First-principles data

formula  case  method  mean length of the stretching bonds [Å]  Cartesian force constant between the bond's two atoms (along the bond) [eV/Å²]
hydroxylated (101) face of α-cristobalite SiO2 with 4.9 OH nm⁻² present as single silanols  band of the antisymmetric B-O stretch of OH bonded to B (one mode per cell) at the reacting site before the step B-O-H* + Hf(NMe2)4 → B-O-Hf(NMe2)3* + HNMe2 (earlier: BCl3 binds at O-H and loses Cl as HCl, then H2O replaces the grafted group's Cl with OH, releasing HCl (twice)), 1.6 nm² cell  r2SCAN+rVV10  1.371  28.7